DFT results

low-cristobalite SiO2 (101) facet terminated by single silanols at 4.9/nm², surface O atom (bonded to Si, and to Hf of the adsorbate; 0.4 Å below the adsorbate-free surface's top heavy atom) beside the adsorbed product of the step O-Hf(OEt)3* + H2O → O-Hf(OH)(OEt)2* + EtOH (earlier: Hf(OEt)4 monomer binds at O-H and loses OEt as EtOH), surface coverage 0.61 nm⁻² | PBEsol ΔSCF on r2SCAN+rVV10 geometries (remark: its lab check passed, but had no case like this; the product may have lower forms) | BE(O 1s) relative to E_vac of the surface prior to adsorption (single-line experimental calibration) 536.98 eV | ΔBE(O 1s) vs. the substrate peak -0.96 eV